DFT results

1. Hg2CuTi-type AlCoTi2: r2SCAN+SOC (remark: doubtful) electronic DOS in a window of about ±0.2 eV centered on the Fermi energy 0.760 states/eV per atom, maximum site-projected spin moment 1.277 Bohr magnetons, largest magnitude of the atomic orbital moment μ_L 0.043 Bohr magnetons
2. InAsSnS (space group R3m), at the lattice parameters of InSbSnS: AM05 electronic DOS in a window of about ±0.2 eV centered on the Fermi energy 0.201 states/eV per atom, average Fermi velocity 4.786 10⁵ m/s
3. Au2CrO2 (space group P-3m1), +1% biaxial strain in the (0001) plane, other dimensions held: WC (remark: doubtful) electronic DOS in a window of about ±0.2 eV centered on the Fermi energy 0.464 states/eV per atom
4. Al5N2As2Sb (space group R3m): DFT (PBEsol) (remark: doubtful) electronic DOS in a window of about ±0.2 eV centered on the Fermi energy 0.189 states/eV per atom
5. AgPdYGe2 (space group I-4m2): DFT (PBEsol) electronic DOS in a window of about ±0.2 eV centered on the Fermi energy 0.325 states/eV per atom, modulus of rigidity (Hill average) 43.58 GPa, VRH Young's modulus 116.1 GPa, elastic modulus C11 157.7 GPa, elastic modulus C12 78.24 GPa, elastic modulus C13 96.96 GPa
6. ZnPt2TiLa (space group I-4m2): r2SCAN+rVV10 electronic DOS in a window of about ±0.2 eV centered on the Fermi energy 1.003 states/eV per atom
7. Ga2AuCu3Ca4 (space group Cm), +2% biaxial strain parallel to (001): r2SCAN+SOC electronic DOS in a window of about ±0.2 eV centered on the Fermi energy 0.465 states/eV per atom, total energy per atom referenced to zero strain 6.174 meV atom⁻¹, mean in-plane stress (negative in compression) 2.215 GPa
8. Pd: DFT (PBEsol) electronic DOS in a window of about ±0.2 eV centered on the Fermi energy 2.200 states/eV per atom, average Fermi velocity 2.977 10⁵ m/s, intraband plasma frequency ω_p (isotropic average) 7.461 eV, mean ρ_0 × λ over crystal directions 4.084 10⁻¹⁶ Ω m² [experimental value: plasma energy 6.5 eV (crystalline, Drude range up to 0.16 eV, damping 0.16 eV, optical)]
9. AlHf2N (space group Immm): DFT (r2SCAN) electronic DOS in a window of about ±0.2 eV centered on the Fermi energy 0.494 states/eV per atom, average Fermi velocity 4.516 10⁵ m/s
10. Ni2CoGe3 (space group P4/mmm): DFT (r2SCAN) electronic DOS in a window of about ±0.2 eV centered on the Fermi energy 0.365 states/eV per atom, spin polarization ratio near the Fermi energy 9.36 %, maximum site-projected spin moment 1.069 Bohr magnetons
11. WNi4 (space group R-3m), on the lattice of WPd4: HISS electronic DOS in a window of about ±0.2 eV centered on the Fermi energy 0.489 states/eV per atom, spin polarization ratio near the Fermi energy -16.25 %, maximum site-projected spin moment 0.993 Bohr magnetons
12. Ni2Pt7 (space group P-31m), +0.8% biaxial strain parallel to (11-20): hybrid DFT (HSE06) electronic DOS in a window of about ±0.2 eV centered on the Fermi energy 0.506 states/eV per atom, spin polarization ratio near the Fermi energy -10.95 %, maximum site-projected spin moment 1.492 Bohr magnetons, total energy per atom referenced to zero strain 1.890 meV atom⁻¹, mean in-plane stress (negative in compression) 2.675 GPa
13. CrVB2 (space group Amm2), under 10 GPa: SOGGA11 electronic DOS in a window of about ±0.2 eV centered on the Fermi energy 0.588 states/eV per atom, average Fermi velocity 3.297 10⁵ m/s
14. AlCuCo (space group I4mm), under uniaxial strain of -3.6% in the [110] direction, other dimensions fixed: hybrid DFT (HSE06) electronic DOS in a window of about ±0.2 eV centered on the Fermi energy 0.277 states/eV per atom, average Fermi velocity 7.045 10⁵ m/s
15. Pb3Be2S3Se2 (space group R-3m): r2SCAN+SOC electronic DOS in a window of about ±0.2 eV centered on the Fermi energy 0.108 states/eV per atom
16. Ni2Si (space group P-62m): DFT (LDA) electronic DOS in a window of about ±0.2 eV centered on the Fermi energy 0.388 states/eV per atom
17. AlCu2Ni2 (space group I4/mmm), +2% biaxial strain parallel to (001): DFT (r2SCAN) electronic DOS in a window of about ±0.2 eV centered on the Fermi energy 0.458 states/eV per atom, total energy per atom referenced to zero strain 2.987 meV atom⁻¹, mean in-plane stress (negative in compression) 2.012 GPa
18. InPd2Pt (space group P4/mmm): rSCAN electronic DOS in a window of about ±0.2 eV centered on the Fermi energy 0.731 states/eV per atom, average Fermi velocity 3.913 10⁵ m/s
19. SnCdCa (space group P63mc), at the lattice parameters of SrCdSn: WC electronic DOS in a window of about ±0.2 eV centered on the Fermi energy 0.128 states/eV per atom
20. Ta5Cr (space group P4/mmm): WC electronic DOS in a window of about ±0.2 eV centered on the Fermi energy 1.279 states/eV per atom
21. Zr3Si (space group I4/mmm): r2SCAN+rVV10 electronic DOS in a window of about ±0.2 eV centered on the Fermi energy 0.865 states/eV per atom, average Fermi velocity 3.418 10⁵ m/s
22. CdCa3 (space group Pm-3m): PBEsol+D3(BJ) electronic DOS in a window of about ±0.2 eV centered on the Fermi energy 1.289 states/eV per atom
23. GaIn3P2Sb2 (space group R3m), +3.6% biaxial strain parallel to (0001): DFT (r2SCAN) electronic DOS in a window of about ±0.2 eV centered on the Fermi energy 0.032 states/eV per atom, total energy per atom referenced to zero strain 25.76 meV atom⁻¹, mean in-plane stress (negative in compression) 3.744 GPa
24. Rh2W (space group Immm): WC electronic DOS in a window of about ±0.2 eV centered on the Fermi energy 0.977 states/eV per atom, average Fermi velocity 3.976 10⁵ m/s